Simulation summary

- trigonal CsPmGeBr$_{6}$ (P312): r²SCAN+rVV10 shifted to the HSE06 gap real part of the refractive index at 589 nm with the electric field perpendicular to c 1.97, RI at 589 nm (along c) 1.92
- monoclinic Sr$_{3}$PbBr$_{6}$Cl$_{2}$ (C2/m): r²SCAN shifted to the HSE06 gap with spin–orbit coupling refractive index (589 nm, 19° from c) 1.86, index of refraction at 589 nm along a principal axis tilted 15° from a 1.91, refractive index along the b axis at 589 nm 1.91
- orthorhombic VPO$_{4}$ (Pnma): r²SCAN+U shifted to the HSE06 gap refractive index for 589 nm light polarised parallel to the a-axis 1.84, refractive index along the b axis at 589 nm 1.84, RI at 589 nm (along c) 1.89
- monoclinic C$_{4}$H$_{6}$N$_{6}$O$_{3}$ (C2/c): r²SCAN+rVV10 shifted to the HSE06 gap refractive index at 589 nm nearly normal to the ab plane 1.59, index of refraction at 589 nm along a principal axis tilted 3° from a 1.83, refractive index along the b axis at 589 nm 2.21
- monoclinic Zn$_{2}$MnTa$_{2}$O$_{8}$ (C2/c): r²SCAN+U shifted to the HSE06 gap index of refraction at 589 nm along a principal axis tilted 42° from a 2.10, refractive index along the b axis at 589 nm 2.12, refractive index (589 nm, 42° from c) 2.14
- triclinic ZnGaAlTe$_{3}$Se (P1): r²SCAN+rVV10 shifted to the HSE06 gap refractive index at 589 nm in a direction 50° from the b axis 3.00, refractive index (589 nm, 43° from c) 3.10, refractive index at 589 nm in a direction 46° from the b axis 3.15
- monoclinic Ca$_{2}$YNbO$_{6}$ (P2$_{1}$/c): r²SCAN shifted to the HSE06 gap refractive index (589 nm, 54° from c) 2.04, refractive index along the b axis at 589 nm 2.07, index of refraction at 589 nm along a principal axis tilted 19° from a 2.07
- monoclinic Sr$_{2}$ZnSbAs (P2$_{1}$/m): r²SCAN+rVV10 shifted to the HSE06 gap refractive index (589 nm, 4° from c) 3.47, index of refraction at 589 nm approximately perpendicular to the bc-plane 4.25, refractive index along the b axis at 589 nm 4.39